tin at a Σ3 (112)[1-10] symmetrical tilt grain boundary in face-centered cubic rhodium, on Rh sites, solute coverage 1.41 atoms/nm² | r2SCAN | shortest tin-rhodium distance 2.65 Å | net Bader charge of the Sn solute atom 0.86 e | solute-induced expansion normal to the boundary (relative to the clean boundary) 0.06 Å